Computed values

FeSbO4 in I41md, transition: Néel
functional: r2SCAN+U fit to orders
Curie-Weiss temperature by the fit to orders: -495 K
magnon bandwidth by the fit to orders: 37 meV
magnon speed by the fit to orders: 10.7 km/s

Co₂IBr₅ in Fdd2
functional: r2SCAN+rVV10
energy of formation: -0.43 eV/atom

SrIn₄ in R3̄m
functional: r2SCAN
net moment: 0.00 μB/atom

HgPdS2 in Pnnm
functional: r2SCAN+rVV10
density: 7.19 g/cm³
energy above competing phases: 42 meV/atom
cohesive energy: 3.15 eV/atom